Simulation summary

PBE gives a sheet of Al2SeS (-2% biaxial strain in its plane) (remark: doubtful) a hole effective mass (harmonic mean over directions) of 0.325 m₀.
rev-vdW-DF2 predicts that PbO (lead monoxide) (Pmn21, No. 31) (using the SnO cell parameters) has a hole effective mass (harmonic mean over directions) of 2.456 m₀.
PBE+U predicts that Mg3GeO4 (C2/m, No. 12) (remark: doubtful) has a hole effective mass (harmonic mean over directions) of 1.899 m₀.
rVV10 gives In2ClI (Amm2, No. 38) (+3.6% equibiaxial strain in (001), other strain components zero) a hole effective mass (harmonic mean over directions) of 0.389 m₀, a strain energy per atom of 11.03 meV/atom and a mean in-plane normal stress in the tension-positive convention of 1.321 GPa.
GLLB-SC predicts that rock-salt LiCl (Fm-3m) (at 3 GPa) (remark: doubtful) has a hole effective mass (harmonic mean over directions) of 1.178 m₀.
PBE gives a sheet of WMoSe4 a hole effective mass (harmonic mean over directions) of 0.531 m₀.
LDA gives a freestanding sheet of SnPtS4 (ε = +3% along the shortest lattice translation, zero transverse strain) (remark: doubtful) a hole effective mass (harmonic mean over directions) of 0.493 m₀.
GLLB-SC predicts that LiBr (lithium bromide) (P63/mmc, No. 194) (remark: doubtful) has a hole effective mass (harmonic mean over directions) of 1.318 m₀.
r2SCAN+rVV10 predicts that HfGeTe4 (Cmc21, No. 36) has a hole effective mass (harmonic mean over directions) of 0.372 m₀.
GLLB-SC gives GaAlO3 (R3) (remark: doubtful) a hole effective mass (harmonic mean over directions) of 2.527 m₀.
PBE predicts that Pb2SnTiO6 (Amm2) (remark: doubtful) has a hole effective mass (harmonic mean over directions) of 0.720 m₀.
PBE predicts that cubic perovskite yttrium monoaluminate has a hole effective mass (harmonic mean over directions) of 0.748 m₀, a modulus of rigidity (Hill average) of 137.7 GPa, a Young's modulus (Voigt–Reuss–Hill average) of 336.5 GPa, an elastic constant C11 of 368.8 GPa and an elastic constant C12 of 117.8 GPa.